compound	space group	case	functional	remark	work function Φ [eV]
δ-PtBi2	-	(010)-oriented surface, 10.2 Å film	HISS+SOC	-	4.47
LaAu4AgGa2	R-3m, no. 166	(11-20)-oriented surface, 4.4 Å film	r2SCAN+D4	-	4.03
Co4Ni	Immm	(001) surface, 12.2 Å film	GGA-PBEsol	-	4.48
NaCl-type YSb	-	(001)-oriented surface, 9.2 Å film	HSE12	-	3.97
VIr2Zn	P4/mmm, no. 123	(110)-oriented surface, 5.9 Å film	HSE	-	4.99
In2BiTe	Cmcm, no. 63	(110)-oriented surface, 9.1 Å film	HSE	doubtful	4.40
In2BSb3	I-4m2	(100) surface, 8.5 Å film	r²SCAN	-	4.28
ZrRh5Al4	-	(101) surface slab, about 9 Å thick (on the ordered crystal's own axes), with In for the outermost Al	HSE	-	3.69
MgV5Ru6	Immm	(001) surface, 12.6 Å film	HSE12s	-	4.94
LaRhAgGa2	P4/nmm, no. 129	(100)-oriented surface, 6.5 Å film	GGA-PBEsol	-	3.75
Y3Sc2	R-3m, no. 166	(11-20)-oriented surface, 5.1 Å film	r²SCAN	-	3.06
BaPdAgZn	-	(11-20) surface slab, about 9 Å thick, with Cu for the outermost Ag	GGA-PBEsol	-	3.20